Cu3Ni2 (C2/m)
functional: DFT (PBEsol)
mean density of states in a window of roughly ±0.2 eV centred on EF: 0.817 states/eV per atom

mercury(II) hexafluorosilicate (HgSiF₆) (R3̄)
functional: PBEsol+D3
lowest ω_opt(Γ) (< 0 if imaginary): 108.2 cm-1

In₃Sc₄N₇ (R3m), -1.5% uniaxial strain along [0001]
functional: DD-r2SCANH
computed smallest valence-to-conduction band gap at the same k-point: 2.603 eV

GaCuCaBa (R3m)
functional: r2SCAN meta-GGA
mean density of states in a window of roughly ±0.2 eV centred on EF: 0.731 states/eV per atom
mean Fermi velocity ⟨vF⟩: 3.174 10⁵ m/s
orientationally averaged unscreened plasma frequency: 2.862 eV
intraband plasma energy for polarisation parallel to the basal plane: 2.967 eV
ħω_p,c: 2.637 eV
product of resistivity and electron mean free path, averaged over directions: 27.29 10⁻¹⁶ Ω m²